r²SCAN+rVV10 predicts that the etch step CH3F(g) → CH3 (on 3 Ta) + F (on 3 Ta) (CH3F breaking its C-F bond) on bare Ta(110) surface (1.23 nm² cell) has a F-C distance at the transition state (a bond that the reaction breaks) of 1.74 Å and a lower bound on the transition state's imaginary frequency of 859 cm-1.